DFT results

When an O atom (bonded to 1 In and 4 Zn; to 1 In and 3 Zn without the defect; 3.06 Å from the defect) at an O vacancy holding one H (charge -1; as H on metal; the missing O was bonded to 3 In and 1 Zn; nearest metals In at 2.0 Å, In at 2.1 Å, Zn at 2.3 Å, In at 2.5 Å and Zn at 3.3 Å) in non-crystalline In–Ga–Zn oxide with [In]:[Ga]:[Zn] = 2:1:1 is calculated with HSE06 on r2SCAN geometries (remark: such values missed their lab check; a learned potential made the glass; it may ionize in a larger cell; metals trap two of the electrons, and in HSE06 such forms are almost never as stable as charge +1; includes a lasting rearrangement of the glass), the oxygen-17 quadrupolar coupling C_Q is 1.83 MHz.

We ran LAK on r2SCAN geometries on an O atom (bonded to 3 In and 1 Zn at 2.04 to 2.26 Å) in amorphous In-Zn oxide (In:Zn = 1:3) (defect-free, quenched sample 4) (remark: such values missed their lab check; a learned potential made the glass) and found that its oxygen-17 quadrupolar coupling C_Q is 2.36 MHz.

When an O atom (neighbours Ga at 1.84 Å (which has 4 O), Ga at 1.89 Å (4 O), In at 2.17 Å (5 O); 2.66 Å from the defect) at an O vacancy (charge 0; the missing O was bonded to 3 Ga; nearest metals Ga at 1.6 Å, Ga at 1.6 Å, Ga at 2.4 Å, Ga at 3.2 Å and Zn at 3.4 Å) in non-crystalline In–Ga–Zn oxide with [In]:[Ga]:[Zn] = 1:2:1 is calculated with LAK on r2SCAN geometries (remark: such values missed their lab check; a learned potential made the glass), the oxygen-17 quadrupolar coupling C_Q is 5.83 MHz and the asymmetry ηQ of the quadrupole coupling tensor is 0.42.

We ran r²SCAN on an O atom (bonded to 3 In and 1 Ga; 3.86 Å from the defect) at interstitial H (charge +1; as a hydroxyl; nearest metals Ga at 2.5 Å, In at 2.7 Å, In at 2.8 Å, Ga at 3.1 Å and In at 3.1 Å) in InGaZnO4 (amorphous) (remark: such values missed their lab check; a learned potential made the glass) and found that its oxygen-17 quadrupolar coupling C_Q is 1.79 MHz and its asymmetry ηQ of the quadrupole coupling tensor is 0.40.

When an O atom (bonded to 4 Zn; 3.39 Å from the defect) at interstitial H (charge +1; as a hydroxyl; nearest metals Ga at 2.3 Å, Zn at 2.4 Å, Zn at 2.5 Å, Zn at 2.6 Å and In at 3.1 Å) in amorphous In-Ga-Zn oxide (In:Ga:Zn = 1:1:2) is calculated with LAK on r2SCAN geometries (remark: such values missed their lab check; a learned potential made the glass; the sign means little, as η is near 1), the oxygen-17 quadrupolar coupling C_Q is 2.28 MHz.

When an O atom (bonded to 2 In and 2 Zn; 3.22 Å from the defect) at an O vacancy holding one H (charge -1; as H on metal; the missing O was bonded to 1 Ga and 2 Zn; nearest metals In at 1.6 Å, In at 1.8 Å, Zn at 1.9 Å, Zn at 3.5 Å and In at 3.6 Å) in non-crystalline In–Ga–Zn oxide with [In]:[Ga]:[Zn] = 5:1:3 is calculated with HSE06 on r2SCAN geometries (remark: such values missed their lab check; a learned potential made the glass; it may ionize in a larger cell; metals trap two of the electrons, and in HSE06 such forms are almost never as stable as charge +1), the oxygen-17 quadrupolar coupling C_Q is 3.31 MHz.

We ran LAK on r2SCAN geometries on an O atom (bonded to 3 Ga; 3.00 Å from the defect) at an O vacancy holding one H (charge -1; as H on metal; the missing O was bonded to 3 Ga; nearest metals Ga at 1.3 Å, Ga at 1.8 Å, Ga at 2.5 Å, Ga at 3.0 Å and Ga at 3.1 Å) in Ga2O3 (amorphous) (remark: such values missed their lab check; a learned potential made the glass; metals trap two of the electrons, and in HSE06 such forms are almost never as stable as charge +1) and found that its oxygen-17 quadrupolar coupling C_Q is 4.09 MHz.

When an O atom (bonded to 1 In and 3 Zn; 2.45 Å from the defect) at an O vacancy holding two H (charge +2; as one H on metal and a hydroxyl; the missing O was bonded to 2 In and 2 Zn; nearest metals In at 2.0 Å, Zn at 2.1 Å, In at 2.7 Å, Zn at 3.3 Å and Zn at 3.4 Å) in amorphous In-Zn oxide (In:Zn = 2:1) is calculated with r²SCAN (remark: such values missed their lab check; a learned potential made the glass), the oxygen-17 quadrupolar coupling C_Q is -2.21 MHz and the asymmetry ηQ of the quadrupole coupling tensor is 0.88.

When an O atom (neighbours Ga at 1.81 Å (which has 4 O), Ga at 1.85 Å (4 O), Ga at 2.17 Å (4 O); 2.59 Å from the defect) at an O vacancy holding one H (charge -1; as H on metal; the missing O was bonded to 3 Ga; nearest metals Ga at 1.4 Å, Ga at 1.6 Å, Ga at 2.2 Å, Ga at 3.4 Å and Zn at 3.4 Å) in Ga-Zn-O in the amorphous phase (Ga:Zn at. ratio 2:1) is calculated with LAK on r2SCAN geometries (remark: such values missed their lab check; a learned potential made the glass; metals trap two of the electrons, and in HSE06 such forms are almost never as stable as charge +1), the oxygen-17 quadrupolar coupling C_Q is -5.26 MHz and the asymmetry ηQ of the quadrupole coupling tensor is 0.85.

When an O atom (bonded to 3 In and 1 Zn; 3.50 Å from the defect) at an O vacancy (charge 0; the missing O was bonded to 3 In; nearest metals In at 1.7 Å, In at 1.8 Å, In at 2.2 Å, In at 3.2 Å and Ga at 3.6 Å) in non-crystalline In–Ga–Zn oxide with [In]:[Ga]:[Zn] = 3:1:1 is calculated with LAK on r2SCAN geometries (remark: such values missed their lab check; a learned potential made the glass), the oxygen-17 quadrupolar coupling C_Q is 3.08 MHz.

We ran HSE06 on r2SCAN geometries on an O atom (bonded to 4 In; 2.49 Å from the defect) at an O vacancy holding two H (charge +2; as one H on metal and a hydroxyl; the missing O was bonded to 2 In and 1 Ga; nearest metals Ga at 1.9 Å, In at 2.3 Å, In at 2.3 Å, Ga at 3.6 Å and In at 3.7 Å) in In-Ga-O in the amorphous phase (In:Ga at. ratio 1:1) (remark: such values missed their lab check; a learned potential made the glass) and found that its oxygen-17 quadrupolar coupling C_Q is -1.89 MHz.

We ran r²SCAN on an O atom (bonded to 3 In at 2.01 to 2.09 Å) in In2O3 (amorphous) (melt-quench model no. 3, without defects) (remark: such values missed their lab check; a learned potential made the glass) and found that its oxygen-17 quadrupolar coupling C_Q is 4.79 MHz and its asymmetry ηQ of the quadrupole coupling tensor is 0.24.

We ran HSE06 on r2SCAN geometries on an O atom (bonded to 1 In and 2 Ga; 3.10 Å from the defect) at interstitial H (charge +1; as a hydroxyl; nearest metals In at 2.8 Å, Ga at 2.9 Å, In at 2.9 Å, In at 3.1 Å and In at 3.1 Å) in In-Ga-O in the amorphous phase (In:Ga at. ratio 3:1) (remark: such values missed their lab check; a learned potential made the glass; includes a lasting rearrangement of the glass) and found that its oxygen-17 quadrupolar coupling C_Q is 5.63 MHz.

We ran r²SCAN on an O atom (bonded to 1 In, 1 Ga and 2 Zn at 1.86 to 2.16 Å) in non-crystalline In–Ga–Zn oxide with [In]:[Ga]:[Zn] = 2:2:1 (melt-quench model no. 8, without defects) (remark: such values missed their lab check; a learned potential made the glass) and found that its oxygen-17 quadrupolar coupling C_Q is 2.77 MHz and its asymmetry ηQ of the quadrupole coupling tensor is 0.76.

When an O atom (bonded to 4 Zn; 2.64 Å from the defect) at an O vacancy (charge 0; the missing O was bonded to 1 In and 3 Zn; nearest metals Zn at 1.7 Å, Zn at 1.8 Å, Zn at 2.1 Å, In at 2.2 Å and Zn at 2.9 Å) in amorphous In-Zn oxide (In:Zn = 1:5) is calculated with HSE06 on r2SCAN geometries (remark: such values missed their lab check; a learned potential made the glass; it may ionize in a larger cell), the oxygen-17 quadrupolar coupling C_Q is 2.85 MHz.

When an O atom (bonded to 3 In and 1 Ga; 3.39 Å from the defect) at an O vacancy holding two H (charge 0; as two H on metals; the missing O was bonded to 4 In; nearest metals In at 2.1 Å, In at 2.2 Å, In at 2.6 Å, In at 2.6 Å and In at 3.5 Å) in amorphous In-Ga oxide (In:Ga = 2:1) is calculated with r²SCAN (remark: such values missed their lab check; a learned potential made the glass), the oxygen-17 quadrupolar coupling C_Q is 2.88 MHz and the asymmetry ηQ of the quadrupole coupling tensor is 0.45.

We ran r²SCAN on an O atom (bonded to 1 In, 2 Ga and 1 Zn; 3.27 Å from the defect) at an O vacancy (charge +2; the missing O was bonded to 1 In and 2 Ga; nearest metals Ga at 1.7 Å, Ga at 2.1 Å, In at 2.8 Å, Zn at 3.0 Å and Ga at 3.4 Å) in amorphous In-Ga-Zn oxide (In:Ga:Zn = 1:4:1) (remark: such values missed their lab check; a learned potential made the glass; the sign means little, as η is near 1) and found that its oxygen-17 quadrupolar coupling C_Q is -2.37 MHz and its asymmetry ηQ of the quadrupole coupling tensor is 0.96.

When an O atom (bonded to 3 In and 1 Zn at 2.05 to 2.30 Å) in In-Zn-O in the amorphous phase (In:Zn at. ratio 5:1) (melt-quench model no. 1, without defects) is calculated with r²SCAN (remark: such values missed their lab check; a learned potential made the glass), the oxygen-17 quadrupolar coupling C_Q is 2.91 MHz and the asymmetry ηQ of the quadrupole coupling tensor is 0.45.

We ran r²SCAN on an O atom (bonded to 1 In and 3 Zn; 3.84 Å from the defect) at interstitial H (charge -1; as H on metal; nearest metals Zn at 1.7 Å, In at 1.8 Å, Zn at 2.6 Å, Ga at 3.2 Å and Zn at 3.2 Å) in non-crystalline In–Ga–Zn oxide with [In]:[Ga]:[Zn] = 1:1:4 (remark: such values missed their lab check; a learned potential made the glass; usually not the lowest form at this charge) and found that its oxygen-17 quadrupolar coupling C_Q is 2.33 MHz and its asymmetry ηQ of the quadrupole coupling tensor is 0.61.

When an O atom (bonded to 3 Ga; 3.68 Å from the defect) at interstitial H (charge -1; as a hydroxyl; nearest metals Ga at 2.4 Å, Ga at 2.6 Å, Ga at 2.6 Å, Ga at 2.8 Å and Zn at 2.8 Å) in Ga-Zn-O in the amorphous phase (Ga:Zn at. ratio 5:1) is calculated with LAK on r2SCAN geometries (remark: such values missed their lab check; a learned potential made the glass; it may ionize in a larger cell; metals trap two of the electrons, and in HSE06 such forms are almost never as stable as charge +1; includes a lasting rearrangement of the glass), the oxygen-17 quadrupolar coupling C_Q is 5.60 MHz.

We ran HSE06 on r2SCAN geometries on an O atom (bonded to 1 In, 1 Ga and 2 Zn; 2.99 Å from the defect) at interstitial H (charge -1; as H on metal; nearest metals Ga at 1.6 Å, Zn at 2.1 Å, In at 2.7 Å, Zn at 3.2 Å and Ga at 3.3 Å) in non-crystalline In–Ga–Zn oxide with [In]:[Ga]:[Zn] = 1:3:6 (remark: such values missed their lab check; a learned potential made the glass; usually not the lowest form at this charge; includes a lasting rearrangement of the glass) and found that its oxygen-17 quadrupolar coupling C_Q is -3.68 MHz.

When an O atom (bonded to 3 In and 1 Zn at 2.15 to 2.22 Å) in amorphous In-Zn oxide (In:Zn = 1:1) (defect-free, quenched sample 4) is calculated with r²SCAN (remark: such values missed their lab check; a learned potential made the glass), the oxygen-17 quadrupolar coupling C_Q is 1.64 MHz and the asymmetry ηQ of the quadrupole coupling tensor is 0.39.

When an O atom (bonded to 1 Ga and 2 Zn at 1.83 to 1.95 Å) in Ga-Zn-O in the amorphous phase (Ga:Zn at. ratio 1:1) (melt-quench model no. 2, without defects) is calculated with LAK on r2SCAN geometries (remark: such values missed their lab check; a learned potential made the glass), the oxygen-17 quadrupolar coupling C_Q is 3.45 MHz.

When an O atom (bonded to 1 In and 2 Ga; 2.91 Å from the defect) at an O vacancy (charge 0; the missing O was bonded to 2 In and 1 Ga; nearest metals Ga at 1.5 Å, In at 1.8 Å, In at 2.5 Å, Ga at 3.4 Å and Zn at 3.5 Å) in non-crystalline In–Ga–Zn oxide with [In]:[Ga]:[Zn] = 3:1:2 is calculated with LAK on r2SCAN geometries (remark: such values missed their lab check; a learned potential made the glass), the oxygen-17 quadrupolar coupling C_Q is 4.48 MHz.